{"formula": "Ga2BN3", "sg": "#44", "case": "at 10 GPa", "xc": "DFT (r2SCAN)", "hole mass (harmonic mean over directions) [m_e]": 0.505}
{"formula": "monoclinic sodium metathioantimonite", "sg": "#15", "case": "started as P-1", "xc": "SevenNet-0 (machine-learned potential)", "energy of formation [eV/atom]": -0.68}
{"formula": "BaSr3Pd", "sg": "#107", "xc": "PET-MAD-S 1.6 (machine-learned potential)", "volume [Å³/atom]": 47.1}
{"formula": "PdAuIn", "sg": "#107", "case": "-2.25% uniaxial strain along [001], other dimensions held", "xc": "DFT (r2SCAN)", "calculated band gap [eV]": 0.00}
{"formula": "CsPbI2Br", "sg": "#47", "xc": "DFT (r2SCAN)", "energy of formation [eV/atom]": -1.39}
{"formula": "Fe2PtAgNi4", "sg": "P4/mmm", "xc": "MACE-MPA-0 (machine-learned potential)", "volume [Å³/atom]": 12.7}
{"formula": "Pu4BiAs3", "sg": "Pm-3m", "xc": "PET-OMat-S (machine-learned potential)", "shear modulus (Hill average) [GPa]": 37.81, "Young's modulus (Hill average) [GPa]": 95.05, "elastic constant C11 [GPa]": 175.0, "elastic constant C12 [GPa]": 10.26, "elastic constant C44 [GPa]": 21.08, "Poisson's ratio (Hill average)": 0.257}
{"formula": "Ta3Ru4Zn", "sg": "#166", "xc": "DFT (r2SCAN)", "density of states within about 0.2 eV of the Fermi level [states/eV per atom]": 0.523}